Calculated properties

We ran DFT (r2SCAN) on an O atom (bonded to 2 In and 2 Zn; 3.08 Å from the defect) at interstitial H (charge -1; as a hydroxyl; nearest metals Zn at 2.5 Å, In at 2.7 Å, In at 2.8 Å, Ga at 2.9 Å and Zn at 2.9 Å) in amorphous In-Ga-Zn-O (In:Ga:Zn = 2:2:1) (remark: such values missed their lab check; a learned potential made the glass; it may ionize in a larger cell; metals trap two of the electrons, and in HSE06 such forms are almost never as stable as charge +1; includes a lasting rearrangement of the glass; the sign means little, as η is near 1) and found that its oxygen-17 quadrupolar coupling C_Q is -2.55 MHz and its asymmetry η_Q of the quadrupole coupling tensor is 1.
When an O atom (bonded to 1 Ga and 3 Zn; 3.15 Å from the defect) at an O vacancy (charge 0; the missing O was bonded to 1 In, 1 Ga and 1 Zn; nearest metals Zn at 2.2 Å, In at 2.2 Å, Ga at 2.6 Å, Zn at 3.2 Å and Zn at 3.3 Å) in low-density a-InGaZnO4 model with ρ = 5.53 g·cm⁻³ is calculated with HSE06 on r2SCAN geometries (remark: such values missed their lab check; a learned potential made the glass; it may ionize in a larger cell), the oxygen-17 quadrupolar coupling C_Q is -2.77 MHz.
When an O atom (bonded to 2 In and 1 Zn; 3.03 Å from the defect) at an O vacancy holding two H (charge +2; as one H on metal and a hydroxyl; the missing O was bonded to 2 In, 1 Ga and 1 Zn; nearest metals In at 2.1 Å, Zn at 2.2 Å, In at 2.2 Å, Ga at 2.4 Å and Ga at 3.7 Å) in amorphous In-Ga-Zn-O (In:Ga:Zn = 10:1:1) is calculated with HSE06 on r2SCAN geometries (remark: such values missed their lab check; a learned potential made the glass), the oxygen-17 quadrupolar coupling C_Q is 4.85 MHz.
We ran HSE06 on r2SCAN geometries on an O atom (bonded to 3 In; 3.30 Å from the defect) at interstitial H (charge +1; as a hydroxyl; nearest metals Ga at 2.4 Å, Ga at 2.7 Å, In at 2.8 Å, Ga at 3.1 Å and Ga at 3.4 Å) in amorphous In-Ga-Zn-O (In:Ga:Zn = 3:2:1) (remark: such values missed their lab check; a learned potential made the glass) and found that its oxygen-17 quadrupolar coupling C_Q is 4.48 MHz.
We ran HSE06 on r2SCAN geometries on an O atom (bonded to 2 Ga and 1 Zn; 3.03 Å from the defect) at interstitial H (charge -1; as a hydroxyl; nearest metals Ga at 2.4 Å, Zn at 2.5 Å, Zn at 2.5 Å, Zn at 2.7 Å and Ga at 2.7 Å) in amorphous In-Ga-Zn-O (In:Ga:Zn = 1:3:2) (remark: such values missed their lab check; a learned potential made the glass; metals trap two of the electrons, and in HSE06 such forms are almost never as stable as charge +1; includes a lasting rearrangement of the glass) and found that its oxygen-17 quadrupolar coupling C_Q is 5.15 MHz.
When an O atom (bonded to 2 Ga and 1 Zn; 3.84 Å from the defect) at interstitial H (charge +1; as a hydroxyl; nearest metals Ga at 2.5 Å, Zn at 2.5 Å, In at 3.0 Å, Ga at 3.4 Å and In at 3.4 Å) in amorphous In-Ga-Zn oxide (In:Ga:Zn = 1:4:1) is calculated with LAK on r2SCAN geometries (remark: such values missed their lab check; a learned potential made the glass), the oxygen-17 quadrupolar coupling C_Q is 5.43 MHz.
When an O atom (bonded to 2 In and 1 Ga; 3.17 Å from the defect) at an O vacancy holding one H (charge +1; as H on metal; the missing O was bonded to 2 In and 1 Ga; nearest metals Ga at 1.9 Å, In at 2.0 Å, In at 2.1 Å, Ga at 3.4 Å and In at 3.6 Å) in amorphous In-Ga-O with In:Ga = 2:1 is calculated with DFT (r2SCAN) (remark: such values missed their lab check; a learned potential made the glass), the oxygen-17 quadrupolar coupling C_Q is 4.02 MHz and the asymmetry η_Q of the quadrupole coupling tensor is 0.26.
When an O atom (bonded to 3 In and 1 Ga at 1.92 to 2.41 Å) in amorphous In-Ga-Zn-O (In:Ga:Zn = 5:1:3) (defect-free, quenched sample 3) is calculated with r2SCAN with semicore states (remark: such values missed their lab check; a learned potential made the glass), the oxygen-17 quadrupolar coupling C_Q is -2.06 MHz.